Calculated properties

[PBEsol] hydroxylated (101) face of α-cristobalite SiO2 with 4.9 OH nm⁻² present as single silanols, band of the O-H stretch of hydrogen-bonded OH bonded to Hf and Si (one mode per cell) at the reacting site after the step O-HfCl3* + H2O2 → O-HfCl2(OOH)* + HCl (earlier: HfCl4 binds at O-H and loses Cl as HCl), simulation cell of 1.6 nm² (remark: the product may have lower forms): mean internuclear distance r of the bonds taking part in the stretch = 1.006 angstrom
[rev-vdW-DF2] Ru(0001), with a quarter layer of O in hcp hollows (2×2), band of the skeletal bend at C bonded to three C, Pt and Ru (mixed with the C-C stretch of CH2 bonded to C and Ru; rock of CH2 bonded to C and Ru; the highest in wavenumber of 4 such; one mode per cell) at the reacting site after the step Pt(MeCp)Me3 → C9H15Pt* + H* (Pt(MeCp)Me3 dissociates at a C-H bond of the ring's methyl), 1.0 nm² cell (remark: not checked against measurements; the product may have lower forms): IR intensity per cell with the field normal to the surface = 1.8 km/mol
[HSE06 on r2SCAN geometries] amorphous In-Ga-Zn oxide (In:Ga:Zn = 1:1:4), Zn atom (bonded to 4 O; 3.64 Å from the defect) (the higher in coupling of 2 such) at interstitial H (charge -1; as a hydroxyl; nearest metals Ga at 2.4 Å, Ga at 2.6 Å, Ga at 2.6 Å, Zn at 2.7 Å and Zn at 2.8 Å) (remark: such values missed their lab check; a learned potential made the glass; it may ionize in a larger cell; metals trap two of the electrons, and in HSE06 such forms are almost never as stable as charge +1; includes a lasting rearrangement of the glass; the sign means little, as η is near 1): ⁶⁷Zn NQCC (C_Q) = 27.2 MHz
[DD-RSH-CAM] HfZrO4 (Cmmm), Se on O's site, on the 4j site with 2 Hf + 1 Zr neighbours at a mean 2.10 Å (remark: a further charge may be stable): highest stable defect charge state = 6 e, lowest stable charge state q = 0.00 e
[RPBE-D3//r2SCAN+rVV10] SiHCl3 adsorbed on Si0.5Ge0.5(100) with OH on the Si and H on the Ge of each dimer, on alternate sides of the row, adsorbed without dissociation, 0.82/nm² (remark: not checked against measurements; one random arrangement of the alloy; at best metastable, as a reacted form is lower in r2SCAN+rVV10): adsorption energy E_ads (negative = exothermic) = -0.42 eV
[r2SCAN+rVV10] non-crystalline ZrSiO4, one N2 molecule, at one cell's bottleneck, in a ring of 3 Zr, 4 Si and 7 O atoms, centred 1.59 Å from the nearest atom of the undisturbed glass, closest contact N to O 2.41 Å, at the transition state (remark: a learned potential made the glass): overall charge on the molecule by Bader partitioning = -0.04 e, molecular bond distance d_mol = 1.112 angstrom, greatest distance moved by any atom of the glass = 0.88 angstrom, ΔE_strain of the amorphous host = 1.39 eV
[r2SCAN with semicore states] amorphous In-Ga-O with In:Ga = 1:5, O atom (bonded to 1 In and 2 Ga at 1.84 to 2.16 Å), quenched structure 5, no defects (remark: such values missed their lab check; a learned potential made the glass): ¹⁷O quadrupolar coupling constant C_Q = 6.32 MHz
[LAK on r2SCAN geometries] amorphous In-Ga-O with In:Ga = 1:2, O atom (bonded to 2 In and 2 Ga at 1.85 to 2.62 Å), quenched structure 3, no defects (remark: such values missed their lab check; a learned potential made the glass): ¹⁷O quadrupolar coupling constant C_Q = 4.27 MHz
[rev-vdW-DF2] adlayer of atomic Cl on Al-terminated D023-ZrAl3(110), A = 1.47 nm² (remark: not checked against measurements; the surface itself rearranges; at best metastable in rev-vdW-DF2; may be far too high, as forms that rebuild the surface were set aside): adsorbate formation energy averaged over the layer, 11.6 nm⁻², with the chemical potential set by Cl2(g) = -2.04 eV
[PBEsol on r2SCAN geometries] ZrSi2 (Cmcm), dissolved Cu, rich limits set by the pure elements or spontaneous vacancies, ignoring other compounds (remark: not checked against measurements): Zr-rich equilibrium activation enthalpy of interstitial diffusion, with its most stable site as the zero of energy = 3.76 eV, Si-rich equilibrium activation enthalpy of interstitial diffusion, with its most stable site as the zero of energy = 2.62 eV
[RPBE//r2SCAN+rVV10] anatase TiO2(001) with 0.8 HBr per nm² adsorbed on the clean surface, cell area 1.28 nm² (remark: a rebuilt layer, which a real surface needn't reach; the starting surface has a lower form): shift of the vacuum level from the unmodified surface, relative to the potential deep in the slab = 0.58 eV
[r2SCAN+rVV10//rev-vdW-DF2] iodine loss from adsorbed SiIN(CH3)2 (SiIN(CH3)2* → SiN(CH3)2* + I*) on the Si/Ti-terminated C54-TiSi2(131) slab with bulk axes a < b < c (remark: the same calculation in rev-vdW-DF2 missed its lab check; a bond is so stretched that an adsorbate may be little more than its pieces): transition-state energy relative to the adsorbed reactant = 0.47 eV
[r2SCAN+rVV10] free-standing Al2O3(001) (θ parent phase, C2/m, thickness of 4 cation layers), indexed with a = 11.8 Å, b = 2.9 Å, c = 5.6 Å, no adsorbates (remark: not checked against measurements; it may have no barrier to the lower form; only metastable): mean cation–anion bond length in cation layer 1 (numbered from the higher-vacuum-level side) = 1.840 angstrom, mean cation–anion bond length in cation layer 2 (numbered from the higher-vacuum-level side) = 1.837 angstrom, mean cation–anion bond length in cation layer 3 (numbered from the higher-vacuum-level side) = 1.842 angstrom, mean cation–anion bond length in cation layer 4 (numbered from the higher-vacuum-level side) = 1.855 angstrom
[r2SCAN ΔSCF on r2SCAN+rVV10 geometries] hydroxylated monoclinic ZrO2(-111), with 4.5 bridging OH per nm², surface O atom (bonded to H and Zr, and to Si of the adsorbate; donating an H bond to Cl; 0.9 Å above the adsorbate-free surface's top heavy atom) beside intact adsorbed Si2Cl6, coverage 0.75 per nm² (remark: its lab check passed, but had no case like this; partly dissociated, with a bond stretched by over 18%; a bond of the surface opens): binding energy Eb of the oxygen 1s level with respect to the vacuum level of the surface without adsorbates (calibrated to one measured line) = 536.92 eV, binding energy offset of the oxygen 1s photoemission peak from the substrate's own peak = 2.25 eV, O 1s initial-state shift vs. the substrate line = 1.11 eV, relaxation contribution to the O 1s chemical shift with respect to the substrate peak = 1.14 eV
[CCSD(T)//ωB97X-D3(BJ)] gas-phase dissociative electron attachment e⁻ + AlCl2(dmae) → AlCl(dmae) + Cl⁻, dmae: 2-dimethylaminoethoxo (remark: not checked against measurements): 0 K thermochemical limit for the reaction = 1.89 eV
[B2GP-PLYP-D3(BJ)//ωB97X-D3(BJ)] gas-phase ion-pair formation e⁻ + SiH2(SMe) → SiH2⁻ + SMe⁺ (rearranged) + e⁻ (remark: not checked against measurements): 0 K thermochemical limit for the reaction = 9.64 eV
[LAK on r2SCAN geometries] In-Ga-Zn oxide (amorphous, 2:1:1 metal atomic ratio), O atom (bonded to 1 In, 1 Ga and 1 Zn; 3.74 Å from the defect) at an O vacancy holding one H (charge -1; as H on metal; the missing O was bonded to 1 In, 1 Ga and 1 Zn; nearest metals Ga at 1.5 Å, In at 1.8 Å, Zn at 2.1 Å, In at 3.6 Å and In at 3.6 Å) (remark: such values missed their lab check; a learned potential made the glass; it may ionize in a larger cell; metals trap two of the electrons, and in HSE06 such forms are almost never as stable as charge +1): ¹⁷O quadrupolar coupling constant C_Q = 3.92 MHz
[collision-limit rate theory on r2SCAN-D4//ωB97X-D3(BJ)] exchange reaction HfHCl3(g) + AlH3(g) → HfH2Cl2(g) + AlH2Cl(g) (remark: not checked against measurements; no saddle was found, and the real rate may be far lower; the pair may be trapped as a complex): upper bound on log10(k∞/cm³ molecule⁻¹ s⁻¹) at 100 °C = -15.5, upper bound on log10(k∞/cm³ molecule⁻¹ s⁻¹) at 200 °C = -13.9, upper bound on log10(k∞/cm³ molecule⁻¹ s⁻¹) at 300 °C = -12.9, upper bound on log10(k∞/cm³ molecule⁻¹ s⁻¹) at 400 °C = -12.1
[r2SCAN+rVV10] hydroxylated (111) facet of bixbyite-structured Y2O3 with 3.1 bridged OH groups/nm², band of the antisymmetric Si-C stretch of CH3 bonded to Si (mixed with the rock of CH3 bonded to Si; 2 modes per cell) at the reacting site after the step O-H* + SiMe3(NMe2) → O-SiMe3* + HNMe2, simulation cell of 1.9 nm² (remark: such values missed their lab check in r2SCAN+rVV10; the product may have lower forms): harmonic vibrational frequency of the band's lowest mode = 663 cm⁻¹, harmonic wavenumber of the highest mode in the band = 682 cm⁻¹
[r2SCAN ΔSCF on r2SCAN+rVV10 geometries] bare Cu(111) surface, C atom (bonded to O and Ni, and to Cu of the surface; one of 3 alike) of intact adsorbed Ni(CO)4, θ = 1.14 nm⁻² (remark: not checked against measurements): C 1s BE shift (adsorbate-free surface WF added, ref. C bound to O and Ni in Ni(CO)4 gas) = -3.16 eV, initial-state part of the C 1s shift (relative to C bonded to O and Ni in gaseous Ni(CO)4, after adding the adsorbate-free surface's work function) = 0.45 eV, final-state (screening) part of the C 1s shift (relative to C bonded to O and Ni in gaseous Ni(CO)4, after adding the adsorbate-free surface's work function) = -3.61 eV
[LAK on r2SCAN geometries] amorphous Ga-Zn-O with Ga:Zn = 2:1, Ga atom (bonded to 4 O; 3.62 Å from the defect) at an O vacancy (charge +2; the missing O was bonded to 3 Ga; nearest metals Ga at 1.9 Å, Ga at 1.9 Å, Ga at 2.1 Å, Ga at 3.2 Å and Zn at 3.5 Å) (remark: such values missed their lab check; a learned potential made the glass; includes a lasting rearrangement of the glass): ⁷¹Ga quadrupole coupling constant (C_Q) = 36.1 MHz
[LDA] HfO2:Ca (Pca2₁, 6.25% cation-site substitution, 3.12% of O sites vacant for charge balance), biaxially strained (+2%) (111) film, single Hf30Ca2O62 SQS, coherent polarization reversal through the tetragonal structure (remark: the same calculation in r2SCAN+rVV10 missed its lab check; the tetragonal structure is distorted; real films switch at far lower fields): Ec,int from the path's maximum slope, forward direction = 10.6 MV/cm, intrinsic coercive field from the maximum slope of the switching path, backward = 6.4 MV/cm
[RPBE//rev-vdW-DF2] reaction Ir(C2H4)2(Cp)* → Ir(cyclo[CCHCHCHCH])(C2H4)2* + H* on Ir(111) precovered with 1.2 (Cp) per nm², A = 1.61 nm² (remark: any barrier to entering the layer is left out): transition-state energy relative to the gas-phase reactant = 1.02 eV
[r2SCAN+rVV10] hydroxylated m-HfO2(-111) with terminal and bridging OH coverages of 2.3 and 2.3 nm⁻², surface Hf atom (bonded to 7 O; 1.5 Å below the adsorbate-free surface's top heavy atom) beside reacted Ta(NtBu)(NEt2)3 (turned into C16H40N4Ta (with H from the slab, on O)), θ = 0.57 nm⁻² (remark: other products may be lower): Hf-O bond length (min) = 2.02 angstrom, maximum Hf–O bond length = 2.38 angstrom